1. Cs$_{3}$KTe$_{2}$ (P$\bar{4}$m2): r2SCAN+rVV10 mean Bader effective charge Q$_{B}$ of Cs 0.73 e, mean Bader effective charge Q$_{B}$ of K 0.80 e, mean Bader effective charge Q$_{B}$ of Te -1.49 e
2. YV$_{2}$Ga$_{4}$ (I4/mmm): DFT (r2SCAN) mean Bader effective charge Q$_{B}$ of Y 1.57 e, mean Bader effective charge Q$_{B}$ of V 0.66 e, mean Bader effective charge Q$_{B}$ of Ga -0.72 e
3. La$_{2}$Ni$_{7}$P$_{4}$ (Pmn2$_{1}$): DFT (r2SCAN) mean Bader effective charge Q$_{B}$ of La 1.54 e, mean Bader effective charge Q$_{B}$ of Ni -0.01 e, mean Bader effective charge Q$_{B}$ of P -0.76 e
4. LaCu$_{2}$Al (R$\bar{3}$m): DFT (r2SCAN) mean Bader effective charge Q$_{B}$ of La 1.40 e, mean Bader effective charge Q$_{B}$ of Cu -1.19 e, mean Bader effective charge Q$_{B}$ of Al 0.99 e
5. La$_{3}$Pt$_{7}$Au$_{2}$ (R$\bar{3}$m): DFT (r2SCAN) mean Bader effective charge Q$_{B}$ of La 1.65 e, mean Bader effective charge Q$_{B}$ of Pt -0.60 e, mean Bader effective charge Q$_{B}$ of Au -0.37 e
6. Cs$_{2}$CdBr$_{3}$Cl (Immm): r2SCAN+rVV10 mean Bader effective charge Q$_{B}$ of Cs 0.85 e, mean Bader effective charge Q$_{B}$ of Cd 1.13 e, mean Bader effective charge Q$_{B}$ of Br -0.71 e, mean Bader effective charge Q$_{B}$ of Cl -0.73 e
7. VW (Pm$\bar{3}$m): DFT (r2SCAN) mean Bader effective charge Q$_{B}$ of V 0.73 e, mean Bader effective charge Q$_{B}$ of W -0.73 e
8. C$_{16}$H$_{22}$Cl$_{2}$N$_{2}$O$_{6}$PdS$_{2}$ (P$\bar{1}$): r2SCAN+rVV10 mean Bader effective charge Q$_{B}$ of Cl -0.56 e